[binary-encounter-Bethe (BEB) theory on G0W0 levels//ωB97X-D3(BJ)] gaseous SiMe2(SiMe3), name: dimethyl(trimethylsilyl)silicon (remark: not checked against measurements): 8 eV total electron ionisation (EI) cross-section = 0.173 Å², 10 eV total electron ionisation (EI) cross-section = 0.702 Å², 12 eV total electron ionisation (EI) cross-section = 1.80 Å², 15 eV total electron ionisation (EI) cross-section = 4.37 Å², 20 eV total electron ionisation (EI) cross-section = 10.3 Å², 30 eV total electron ionisation (EI) cross-section = 18.1 Å²
[binary-encounter-Bethe (BEB) theory on G0W0 levels//ωB97X-D3(BJ)] gaseous CoH, name: cobalt monohydride (remark: not checked against measurements): 8 eV total electron ionisation (EI) cross-section = 0.0310 Å², 10 eV total electron ionisation (EI) cross-section = 0.255 Å², 12 eV total electron ionisation (EI) cross-section = 0.678 Å², 15 eV total electron ionisation (EI) cross-section = 1.39 Å², 20 eV total electron ionisation (EI) cross-section = 2.33 Å², 30 eV total electron ionisation (EI) cross-section = 3.50 Å²